Calculated properties

Q: What does DFT (PBEsol) give for Ru4ScSn6 (I-42m, #121)?
A: The V/N is 20.4 Å3/atom.

Task: estimate the HISS result for the (11-20) surface plane of Bi2La3S (P-3m1, #164) (4.5 Å thick film) (remark: doubtful: it includes the strain energy of another functional's geometry).
Answer: E_surf 0.80 J m⁻²

Task: estimate the DFT (PBEsol) result for the (100) surface plane of As4GaIn4N (I-4, #82) (9.1 Å thick film).
Answer: E_vac − E_CBM 4.08 eV

Q: What does r²SCAN+D3(BJ) give for Cd substituting for Ga (site 1 of 3) in Sc2In3Ga3N8 (P3m1) (1 in 12)?
A: The substitutional energy is 3.12 eV.

Task: estimate the DSH result for a neutral vacancy on the Au sublattice in AuCoNa4O5 (Cmcm, #63) (44-atom host supercell) (remark: doubtful).
Answer: calculated widest gap in the density of states around E_F 1.871 eV and calculated HOMO-LUMO gap 0.000 eV

Q: What does DFT (r2SCAN) give for Au2Ni (C2/m, #12) (remark: doubtful: it includes the strain energy of another functional's geometry)?
A: The formation enthalpy is 0.08 eV atom⁻¹.

Task: estimate the DFT (r2SCAN) result for a vanadium atom occupying a Co lattice site in CoTi (Pm-3m, #221) (1-in-16 replacement).
Answer: density of states within about 0.4 eV of the Fermi energy 0.655 states/eV per atom, spin polarization ratio near the Fermi energy 57.40 % and largest atomic spin magnetic moment 1.303 Bohr magnetons

Task: estimate the DFT (r2SCAN) result for the (010) surface plane of AsIn3NSb (Cm, #8) (4.1 Å thick film).
Answer: ionisation energy 5.32 eV

Task: estimate the DFT (PBEsol) result for a (101) film of BaMg (about 12 Å thick, with calcium in place of the outermost barium).
Answer: electron work function 2.97 eV

Q: What does DFT (r2SCAN) give for a (11-20) film of Li2TlAsI6 (about 11 Å thick (on the ordered crystal's own axes), with Cl for the outermost I) (remark: doubtful: a label or description may not fit the structure that was computed)?
A: The ionisation energy is 6.32 eV.

Q: What does DFT (LDA) give for a Rh atom occupying a Hf lattice site in 1T-HfTe2 (P-3m1, #164) (1-in-9 replacement)?
A: The density of states within about 0.4 eV of the Fermi energy is 0.270 states/eV per atom.

Task: estimate the DFT (PBEsol) result for a Gd atom occupying an Y lattice site in In3ScSe6Y2 (C2/m, #12) (1-in-6 replacement).
Answer: a 6.950 Å, cell length b 11.99 Å, unit cell dimension c 7.904 Å, average distance from the impurity site to the 6 nearest atoms 2.859 Å and volumetric strain based on volume per atom 0.197 %